DFT results

r2SCAN+rVV10 gives the reaction Sn-O + H2 → Sn-H + H-O of one molecule with one Sn-O bond in non-crystalline ZnSnO3 (at one 1.96 Å bond picked for a low product, with the attacked Sn bonded to 5 O, and the leaving O to 1 Sn and 2 Zn at angles of 110° and 112° to the bond, in the product) (remark: a learned potential made the glass; other bonds change too; reducing the cations instead may be far more favourable; the attacked bond doesn't fully break) a Bader charge of the attacked Sn of 2.40 e, a Bader charge of the leaving O of -1.28 e, a Bader charge of the molecule's attacking H of -0.39 e and a Bader charge of the transferred H of 0.62 e.

r2SCAN+rVV10 gives the reaction Sn-O + HCl → Sn-Cl + H-O of one molecule with one Sn-O bond in non-crystalline SnO2 (final state of the reaction at one typical site: 2.05 Å bond, attacked Sn with 6 O neighbors, leaving O with 3 Sn neighbors, angles to the bond 102° and 130°) (remark: a learned potential made the glass; other bonds change too; the molecule falls apart with no barrier) a Bader charge of the attacked Sn of 2.51 e, a Bader charge of the leaving O of -1.33 e, a Bader charge of the molecule's Cl of -0.63 e and a Bader charge of the transferred H of 0.66 e.